First-principles data

According to DFT-r2SCAN, the (0 0 1) facet of B-ditantalum pentoxide (C2/c, no. 15) (O termination above O, from the bulk band edges) has an ionisation energy of 8.3 eV. According to r2SCAN on a learned potential's paths, Mg migration by the vacancy mechanism in karrooite (MgTi2O5) (Cmcm) (charge: 2, path: the easiest) has a barrier height for migration of 1.10 eV. At the DFT-HSE06 level, Al on Si's site next to Sn on Si's site in diamond cubic Si (Fd-3m) (remark: Al_Si–Sn_Si(0) may not be converged) shows a pair binding energy for Fermi level at the valence band maximum (positive if bound) of 0.17 eV and a pair binding energy for neutral pair from neutral constituents (positive if bound) of 0.17 eV. According to r2SCAN with HSE06 band edges, V<sub>B</sub> in beta-calcium tetraborate (site 4b at 0.25 0.82 0.02) (remark: further charges may be stable) has an E(2-/3-) - E<sub>VBM</sub> of 3.75 eV and an E<sub>CBM</sub> - E(2-/3-) of 4.84 eV. At the r2SCAN+rVV10 level, trigonal zirconium tungstate (P-3m1, no. 164) shows an E<sub>exf</sub> of 34.0 meV/Å^2, an E<sub>exfol</sub>/atom of 95 meV/atom and an ionisation energy I of the free-standing layer of 9.32 eV. According to DFT-r2SCAN, the (1 1 0) facet of tetragonal bismuth cuprate (P4/ncc, no. 130) (half a plane of Bi termination above 2 O) has a directionally averaged tensile surface stress of 0.0 N/m. At the r2SCAN+rVV10 level, triclinic C<sub>20</sub>H<sub>28</sub>N<sub>8</sub>Na<sub>2</sub>NiO<sub>6</sub> (P-1, no. 2) shows a net moment μ<sub>net</sub> of the free-standing layer of 2 μB per formula unit, a monolayer thickness between outermost atomic centers of 9.14 Å, a layer-to-layer distance in the crystal of 7.53 Å and a nearest atom-pair distance across the interlayer gap of 2.23 Å. According to r2SCAN+rVV10, a chemically disordered alloy of PbSe<sub>1−x</sub>Po<sub>x</sub> (x = 0.257) (Fm-3m, no. 225) has an average volume per atom of 31 Å3/atom. According to r2SCAN with HSE06 band edges, H<sub>i</sub> in orthorhombic AgCu<sub>2</sub>PS<sub>4</sub> (Pmn2<sub>1</sub>, no. 31) (in the growth that favours it most) has a formation energy (charge +1, Fermi level at VBM) of 1.05 eV, a formation energy (charge 0, Fermi level at VBM) of 2.50 eV and a formation energy (charge -1, Fermi level at VBM) of 3.06 eV. At the DFT-r2SCAN level, B on N's site next to a vacancy of N in h-BN (P63/mmc) (remark: B_N–v_N(-1) has rearranged away from the named sites; B_N–v_N(-2) has rearranged away from the named sites) shows an E(-/2-) - E<sub>VBM</sub> of 4.51 eV. At the r2SCAN+rVV10 level, monoclinic Rb<sub>2</sub>CeBr<sub>8</sub> (C2/m, no. 12) shows an E<sub>f</sub> of -1.5 eV atom⁻¹. At the r2SCAN+rVV10 level, LiHgOCl (Pmma) shows an ionisation energy I of the free-standing layer of 6.14 eV, an electron affinity (EA) of a single layer of 5.97 eV, a monolayer thickness between outermost atomic centers of 8.20 Å, a layer-to-layer distance in the crystal of 8.79 Å and a nearest atom-pair distance across the interlayer gap of 2.90 Å.